{"formula": "amorphous SiO2 with 4.1 OH/nm²", "case": "reaction O-H* + SiMe3(NC4H8) → O-SiMe3* + pyrrolidine (first ligand exchange), cell cross-section 1.45 nm² parallel to the surface", "xc": "RPBE//r2SCAN+rVV10", "remark": "r2SCAN+rVV10 missed its lab check on barriers; a barrierless path may exist; one patch of a glass that a learned potential made; the saddle covers only part of the step", "Ea from an intermediate [eV]": 0.88, "saddle-point energy relative to the separated reactants [eV]": 0.73, "reverse activation energy from the adsorbed products [eV]": 1.53, "overall activation energy, largest rise from any state to a later one, with desorption included [eV]": 0.88}